Calculated properties

Compound, System, Method, Result
6-atom Sb cluster on a free-standing MoS2 monolayer with 1/16 of the top-layer S atoms removed, lowest heaped or upright form, r²SCAN+rVV10, shortest intracluster Sb–Sb distance 2.80 angstrom; d_min to surface Mo 2.68 angstrom; cluster charge by Bader (QTAIM) partitioning 0.42 e; Hirshfeld-partitioned net spin moment on the supported cluster 0.0 Bohr magnetons; adhesion energy relative to the free cluster frozen in its supported geometry (positive = bound) 3.77 eV
"a 2-atom Sb cluster on Si(111), with one CH3 on each top Si atom", lowest heaped or upright form, r²SCAN+rVV10, shortest intracluster Sb–Sb distance 2.48 angstrom; d_min to surface H 3.32 angstrom; cluster charge by Bader (QTAIM) partitioning 0.01 e; Hirshfeld-partitioned net spin moment on the supported cluster 0.0 Bohr magnetons; adhesion energy relative to the free cluster frozen in its supported geometry (positive = bound) 0.18 eV